According to r2SCAN meta-GGA, Cr₂Ga₇Rh₄ in R3̄m, rhombohedral has a rigidity modulus of 63 GPa and a Young's modulus of 166 GPa.

At the r2SCAN meta-GGA level, Al₅GaV₂ in P4/mmm, tetragonal shows a rigidity modulus of 108 GPa and a Young's modulus of 255 GPa.

At the DFT (PBEsol) level, Ca₃KN₁₂ in P6/mmm, hexagonal shows a rigidity modulus of 34 GPa and a Young's modulus of 87 GPa.

According to DFT (PBEsol), Li3Hg5Bi in P-62m has a rigidity modulus of 8 GPa and a Young's modulus of 22 GPa.

At the r2SCAN meta-GGA level, Co₃Fe₃Mn₂ in Pmmm, orthorhombic shows a rigidity modulus of 85 GPa and a Young's modulus of 217 GPa.

At the r2SCAN+U level, zircon-type CaCrO₄ shows a rigidity modulus of 31 GPa and a Young's modulus of 83 GPa.

According to r2SCAN meta-GGA, FGe₄Na₅O₁₆Pr₄ in I4̄, tetragonal has a rigidity modulus of 38 GPa and a Young's modulus of 99 GPa.

At the r2SCAN+U level, double perovskite CuO₆Sr₂Te shows a rigidity modulus of 55 GPa and a Young's modulus of 146 GPa.

At the r2SCAN meta-GGA level, Ni2AlSi3 in R3m shows a rigidity modulus of 85 GPa and a Young's modulus of 218 GPa.

At the r2SCAN+rVV10 level, MgSb₄Zn₃ in P2₁, monoclinic shows a rigidity modulus of 29 GPa and a Young's modulus of 73 GPa.

According to r2SCAN meta-GGA, Ba6Hf5TiO18 in C2/m has a rigidity modulus of 110 GPa and a Young's modulus of 272 GPa.

At the r2SCAN meta-GGA level, GeO₆Si₂ in P4₃2₁2, tetragonal shows a rigidity modulus of 35 GPa and a Young's modulus of 64 GPa.